DFT results

With r2SCAN, we obtain for BaTl6 (R-3m) a net moment of 0.00 μB per atom.

With r2SCAN, we obtain for CaPtGe (P2_13) a net moment of 0.00 μB per atom.

Calculations on NOClF2 (P2_1/m) with r2SCAN+D4 yield a net moment of 0.00 μB per atom.

Calculations on HgZn4Te5 (I-4) with r2SCAN+rVV10 yield a net moment of 0.00 μB per atom.

With r2SCAN+rVV10, we obtain for RaMgBiSb (P4/nmm) a net moment of 0.00 μB per atom.

Calculations on KGaH4 (Pnma) with r2SCAN yield a net moment of 0.00 μB per atom.

Calculations on Na5Li4Ta3S12 (I-42m) with HSE06 yield a net moment of 0.00 μB per atom.

With r2SCAN, we obtain for HfOsBe2 (Fm-3m) a net moment of 0.00 μB per atom.

Calculations on SrICl (Pnma) with r2SCAN+rVV10 yield a net moment of 0.00 μB per atom.

With vdW-DF-cx, we obtain for MoTeSe (P-6m2) a net moment of 0.00 μB per atom.

Calculations on MgCoN (P-6m2) with r2SCAN yield a net moment of 0.00 μB per atom.

Calculations on Cs2CrSnCl6 (I4/mmm) with HSE06 yield a net moment of 0.40 μB per atom.